DFT results

β-Ca3Al2N4, N_i center / r²SCAN with HSE06 band edges / unpaired electron number in the q = +1 state 2
aluminum nitride (space group Fm-3m), Al_i center / r²SCAN with HSE06 band edges (remark: further charges may be stable) / unpaired electron number in the q = -2 state 1